Simulation summary

When Ge substituting for Co in MnCo2Sn (Fm-3m) (6.25% Ge) is calculated with PBEsol, the density of states within about 0.4 eV of the Fermi level is 0.449 states/eV per atom, the spin polarisation near the Fermi level is 27.41 %, the net spin moment of the cell is 40.95 μB and the largest spin moment on one atom is 3.240 μB.
When Co replacing Ni in Sr2NiCuSb2 (#187) (1/4 substitution) is calculated with r2SCAN (remark: doubtful), the density of states within about 0.4 eV of the Fermi level is 0.371 states/eV per atom.
We ran HSE06 on a neutral Mo vacancy (15-fold site) in Mo4Cr3 (P6/mmm) (28-atom cell) and found that its density of states within about 0.4 eV of the Fermi level is 0.589 states/eV per atom.
We ran r2SCAN on Hg substituting for Ga in V2Ni9Ga (P4/mmm) (1 in 4) and found that its density of states within about 0.4 eV of the Fermi level is 0.840 states/eV per atom, its spin polarisation near the Fermi level is 25.74 % and its largest spin moment on one atom is 0.470 μB.
When a neutral In antisite on the Ba site in Ba2AuIn4Ge3 (#115) (30-atom supercell) is calculated with PBEsol (remark: doubtful: it relaxed to a cell whose proportions differ from the given one's by over 8%), the density of states within about 0.4 eV of the Fermi level is 0.382 states/eV per atom.
When Zr3Ti2NbN6 (#156) is calculated with r2SCAN, the density of states within about 0.4 eV of the Fermi level is 0.384 states/eV per atom.
We ran OFR2 on Sb replacing Si (site 4 of 4) in Hf2PdNiSi4 (#6) (1/16 substitution) and found that its density of states within about 0.4 eV of the Fermi level is 0.477 states/eV per atom.
We ran HSEsol on TiRuNiAl (F-43m) and found that its density of states within about 0.4 eV of the Fermi level is 0.551 states/eV per atom.